DFT results

PBEsol ΔSCF on r2SCAN+rVV10 geometries gives an N atom (in C2H6N; bonded to 2 C, and to Si of the surface) of reacted Sn(NMe2)4 (split into C4H12N2Sn (with no bond to the surface), C2H6N (on Si) and C3H9N (with CH3 from the slab, with no bond to the surface)) on α-cristobalite SiO2(101) surface with 2.4 OSi(CH3)3 and 2.4 OH groups per nm² (coverage 0.61 per nm²) (remark: not checked against measurements; one of several forms of this termination; other products may be lower) a N 1s binding energy shift with respect to N bound to 2 C and one Sn in gas-phase TDMASn of -0.64 eV.